Simulation summary

| Crystal | Space group | Case | Theory | Remark | Result |
|---|---|---|---|---|---|
| Si-I | - | complex formed by a substitutional Pt dopant and an interstitial F atom, net magnetization 0 μB (q = +1), 1 μB (q = 0), metastable geometry for q = +1 | HISS | from an extrapolated curve; such barriers missed their lab check, and real ones can be far lower | classical barrier to electron trapping by the defect in charge state +1, from configuration-coordinate curves 0.70 eV; classical thermal barrier for hole capture from the 1D configuration-coordinate model, starting charge state 0 0.66 eV |
| HfZrO4 | Pc | La on Zr's site next to a vacancy of O, on the O site with 1 Hf + 2 Zr neighbours at a mean 2.11 Å, net spin 0 μB at charge +1 and 1 μB at charge 0 | DD-r2SCAN | such barriers missed their lab check, and real ones can be far lower | classical barrier to electron trapping by the defect in charge state +1, from configuration-coordinate curves 0.19 eV; Marcus barrier height for electron trapping at the defect with charge +1 0.18 eV |
| alpha-quartz O<sub>2</sub>Si | P3<sub>2</sub>21, #154 | complex formed by Al on the Si site and C on the Si site, spin magnetic moments of 1 and 0 μB in charge states 0 and -1, respectively | DD-r2SCAN | the carrier changes its orbital on the way; one vibration describes it poorly; from an extrapolated curve; such barriers missed their lab check, and real ones can be far lower | classical thermal barrier for hole capture from the 1D configuration-coordinate model, starting charge state -1 0.38 eV |
| beta-Ga<sub>2</sub>O<sub>3</sub> | - | complex formed by Ca on the Ga site and a vacancy on the O sublattice, CN(Ga site) = 6 O at 2.00 Å on average, CN(O site) = 3 Ga at 1.87 Å on average, total moment 1 μ_B in the 0 charge state and 0 μ_B in the -1 charge state, using the metastable structure of the 0 charge state | HSE06 | one charge is never the lowest (negative U); the host also self-traps holes; such barriers missed their lab check, and real ones can be far lower | classical thermal barrier for hole capture from the 1D configuration-coordinate model, starting charge state -1 0.24 eV; activation barrier for capture of a hole at charge -1, Marcus model 0.12 eV |
| zinc blende CdTe | - | Zr on the Cd site, spin magnetic moments of 0 and 1 μB in charge states +2 and +1, respectively | HISS | such barriers missed their lab check, and real ones can be far lower | classical barrier to electron trapping by the defect in charge state +2, from configuration-coordinate curves 0.45 eV; Marcus barrier height for electron trapping at the defect with charge +2 0.44 eV; classical thermal barrier for hole capture from the 1D configuration-coordinate model, starting charge state +1 0.28 eV; activation barrier for capture of a hole at charge +1, Marcus model 0.24 eV |
| wurtzite AlN | P6<sub>3</sub>mc, #186 | complex formed by Sc on the Al site and an interstitial H atom, net magnetization 0 μB (q = +1), 1 μB (q = 0), metastable geometry for q = +1 | r2SCAN | one charge is never the lowest (negative U); the carrier moves to other atoms on the way, and a lower barrier may exist; one vibration describes it poorly; such barriers missed their lab check, and real ones can be far lower | classical barrier to electron trapping by the defect in charge state +1, from configuration-coordinate curves 0.06 eV |
| MgO | Fm-3m | Mn on Mg's site, net spin 4 μB at charge +1 and 5 μB at charge 0 | HSE06 | such barriers missed their lab check, and real ones can be far lower | classical barrier to electron trapping by the defect in charge state +1, from configuration-coordinate curves 0.57 eV; Marcus barrier height for electron trapping at the defect with charge +1 0.69 eV; activation barrier for capture of a hole at charge 0, Marcus model 0.13 eV |
| m-HfO<sub>2</sub> | - | complex formed by Ca on the Hf site and an interstitial F atom, net magnetization 1 μB (q = -2), 0 μB (q = -3), metastable geometry for q = -3 | r2SCAN | one charge is never the lowest (negative U); the host also self-traps holes; from an extrapolated curve; such barriers missed their lab check, and real ones can be far lower | classical thermal barrier for hole capture from the 1D configuration-coordinate model, starting charge state -3 0.02 eV; activation barrier for capture of a hole at charge -3, Marcus model 0.00 eV |
| wurtzite ZnO | P63mc | Os on Zn's site, net spin 1 μB at charge +3 and 0 μB at charge +2 | DD-r2SCAN | from an extrapolated curve; such barriers missed their lab check, and real ones can be far lower | classical barrier to electron trapping by the defect in charge state +3, from configuration-coordinate curves 0.31 eV; classical thermal barrier for hole capture from the 1D configuration-coordinate model, starting charge state +2 0.08 eV |
| zircon-type O<sub>4</sub>SiZr | - | vacancy on the Si sublattice, net magnetization 0 μB (q = -2), 1 μB (q = -3), metastable geometry for q = -3 | DD-r2SCAN | one charge is never the lowest (negative U); such barriers missed their lab check, and real ones can be far lower | classical barrier to electron trapping by the defect in charge state -2, from configuration-coordinate curves 0.03 eV; Marcus barrier height for electron trapping at the defect with charge -2 0.02 eV |
| bixbyite In<sub>2</sub>O<sub>3</sub> | - | complex formed by Ga on the In site and a vacancy on the In sublattice, 6-fold O-coordinated In site (mean distance 2.19 Å) and 6-fold O-coordinated In site (mean distance 2.19 Å), total magnetic moment 1 μB for q = -2 and 0 μB for q = -3, metastable configuration for q = -3 | r2SCAN | one charge is never the lowest (negative U); such barriers missed their lab check, and real ones can be far lower | classical barrier to electron trapping by the defect in charge state -2, from configuration-coordinate curves 0.15 eV; Marcus barrier height for electron trapping at the defect with charge -2 0.12 eV |
| rutile TiO2 | P42/mnm | Pd on Ti's site, net spin 0 μB at charge 0 and 1 μB at charge -1 | r2SCAN | depends on the cell's size; the host also self-traps holes; such barriers missed their lab check, and real ones can be far lower | classical thermal barrier for hole capture from the 1D configuration-coordinate model, starting charge state -1 0.08 eV; activation barrier for capture of a hole at charge -1, Marcus model 0.10 eV |
| zinc blende AsGa | F-43m, #216 | complex formed by Zn on the Ga site and a vacancy on the As sublattice, spin magnetic moments of 1 and 0 μB in charge states -1 and -2, respectively | HISS | one charge is never the lowest (negative U); one vibration describes it poorly; such barriers missed their lab check, and real ones can be far lower | classical barrier to electron trapping by the defect in charge state -1, from configuration-coordinate curves 0.06 eV; Marcus barrier height for electron trapping at the defect with charge -1 0.02 eV |
| monoclinic ZrO2 | P21/c | Tc on Zr's site, net spin 1 μB at charge +2 and 2 μB at charge +1 | HISS | the host also self-traps holes; such barriers missed their lab check, and real ones can be far lower | classical thermal barrier for hole capture from the 1D configuration-coordinate model, starting charge state +1 0.02 eV; activation barrier for capture of a hole at charge +1, Marcus model 0.01 eV |
| zinc-blende AlAs | F-43m | vacancy of Al, net spin 2 μB at charge -1 and 1 μB at charge -2 | DD-r2SCAN | the spin is unsure; the carrier changes its orbital on the way; from an extrapolated curve; such barriers missed their lab check, and real ones can be far lower | classical thermal barrier for hole capture from the 1D configuration-coordinate model, starting charge state -2 1.10 eV |
| alpha-GaN | - | complex formed by F on the N site and S on the N site, spin magnetic moments of 1 and 0 μB in charge states +2 and +1, respectively | HSE06 | one charge is never the lowest (negative U); the pair isn't bound at some charges; such barriers missed their lab check, and real ones can be far lower | classical barrier to electron trapping by the defect in charge state +2, from configuration-coordinate curves 0.11 eV; Marcus barrier height for electron trapping at the defect with charge +2 0.08 eV; classical thermal barrier for hole capture from the 1D configuration-coordinate model, starting charge state +1 0.10 eV; activation barrier for capture of a hole at charge +1, Marcus model 0.06 eV |